DFT results

Formula & System & Method & Remark & Lattice thermal conductivity at 300 K (with only the defect's force-constant change) [W/(m K)] \\
\hline
4H-SiC & S_C center, 4H, hex. C site, net charge +2, 1E+20 defects/cc, excl. free-carrier scattering, orientation avg. & PBEsol (partly with r2SCAN force constants) + T-matrix and Boltzmann transport & the same calculation in r2SCAN missed its lab check on dopants that give free carriers; the defect's scattering is probably a little low & 321 \\